Calculated properties

Within DFT-PBEsol, a slab cut parallel to the (11-20) plane of SrGaAl (about 11 Å thick, with Sn for the outermost Al) is found to have a mean distance to the nearest neighbour of 2.810 Å, a height between the outermost atoms of 9.251 Å and a distance from a replaced site to the nearest atom of the rest of the film of 2.597 Å.
the (110) V5S4 surface (I4/m) (12.5 Å film) was studied in DFT-PBEsol, where its mean distance to the nearest neighbour equals 2.316 Å, its distance between the film's outermost nuclei equals 10.54 Å and its shortest distance between two atoms equals 2.287 Å.
The (110) surface of zinc-blende AlP (F-43m) (7.8 Å film) was studied in DFT-PBE, where its mean distance to the nearest neighbour equals 2.349 Å, its distance between the film's outermost nuclei equals 6.236 Å and its shortest distance between two atoms equals 2.339 Å.
Within DFT-PBEsol, the (0001) β-Sn3N4 surface (P6_3/m) (8.6 Å film) is found to have a mean distance to the nearest neighbour of 2.012 Å, a distance between the film's outermost nuclei of 7.636 Å and a shortest distance between two atoms of 1.956 Å.
Within DFT-PBEsol, the (11-20) In2CS surface (R3m) (7.6 Å film) is found to have a mean distance to the nearest neighbour of 2.234 Å, a distance between the film's outermost nuclei of 6.020 Å and a shortest distance between two atoms of 2.104 Å.
the (001) WMoC surface (P2_1/c) (12.1 Å film) was studied in DFT-PBEsol, where its mean distance to the nearest neighbour equals 2.073 Å, its distance between the film's outermost nuclei equals 10.68 Å and its shortest distance between two atoms equals 2.021 Å.
the (0001) Y2O3 surface (R-3c) (12.5 Å film) was studied in DFT-PBEsol, where its mean distance to the nearest neighbour equals 2.171 Å, its distance between the film's outermost nuclei equals 11.10 Å and its shortest distance between two atoms equals 2.053 Å.
the (100) W2CoB2 surface (Immm) (9.5 Å film) was studied in DFT-PBEsol, where its mean distance to the nearest neighbour equals 2.048 Å, its distance between the film's outermost nuclei equals 7.886 Å and its shortest distance between two atoms equals 1.755 Å.